{"compound": "hexagonal NbN(101̄0)/AlAs(110) interface", "method": "r2SCAN+rVV10", "remark": "this method failed a lab check: work of separation", "work of separation [J/m²]": 1.03}
{"compound": "Re(0001) on Nb2O5(110) (B-type pentoxide structure)", "method": "r2SCAN+rVV10 with HSE06 band edges", "electron barrier [eV]": 0.691}
{"compound": "R-3m RbHoS2(0001) on F-43m GaAs(111)B", "method": "r2SCAN+rVV10 with HSE06 band edges", "remark": "4f levels left out", "valence offset (film less substrate) [eV]": -2.07, "conduction offset (film less substrate) [eV]": -0.226}
{"compound": "monoclinic HfO₂(111̄)/GdTaO₄(111̄) interface", "method": "r2SCAN+rVV10", "work of separation [J/m²]": 2.40, "shortest distance across [Å]": 1.90, "interface dipole [eV]": 0.278}
{"compound": "Au(110)/Ba₂In₂O₅(100) interface", "method": "r2SCAN+rVV10", "shortest distance across [Å]": 2.08, "interface dipole [eV]": -0.0464}
{"compound": "Cs₂ZrCl₆(100) on a Cu₂ZnSnS₄(001) substrate", "method": "r2SCAN+rVV10 with HSE06 band edges", "valence offset (film less substrate) [eV]": -2.70, "conduction offset (film less substrate) [eV]": 0.893}
{"compound": "Pt(111)/NiAl(111) interface, lattice match 3", "method": "r2SCAN+rVV10", "work of separation [J/m²]": 4.26, "shortest distance across [Å]": 2.32, "contact potential [eV]": 1.51}
{"compound": "SrCaSn(001) on an InOF(100) substrate", "method": "r2SCAN+rVV10 with HSE06 band edges", "valence offset (film less substrate) [eV]": 3.71, "conduction offset (film less substrate) [eV]": 1.18}
{"compound": "Lu₂O₃(100) on a MgTe₂(100) substrate", "method": "r2SCAN+rVV10 with HSE06 band edges", "valence offset (film less substrate) [eV]": -2.07, "conduction offset (film less substrate) [eV]": 1.90}
{"compound": "cubic ZnS(100) on a t-HfO₂(100) substrate", "method": "r2SCAN+rVV10 with HSE06 band edges", "valence offset (film less substrate) [eV]": 2.05, "conduction offset (film less substrate) [eV]": -0.855}
{"compound": "TaN/Ge(100) metal-semiconductor junction", "method": "r2SCAN with HSE06 band edges", "remark": "this method failed a lab check: a barrier's change between two nitrides or other such compounds on Si or Ge", "electron barrier [eV]": 0.621, "hole barrier [eV]": 0.0317, "lab value": "TaN on Ge: Schottky barrier for electrons 0.22 eV (n-type, sputtered nitride with 54.2% N)"}
{"compound": "4H SiC(0001)A on a LiRhO₂(0001) substrate", "method": "r2SCAN+rVV10 with HSE06 band edges", "valence offset (film less substrate) [eV]": 1.87, "conduction offset (film less substrate) [eV]": 1.63}